Calculated properties

CaMg5P4 (P-3m1, No. 164)
functional: r²SCAN
volume per atom: 20.5 Å3/atom

AlB3P4 (Cm, No. 8)
functional: GGA-PBEsol
volume per atom: 13.6 Å3/atom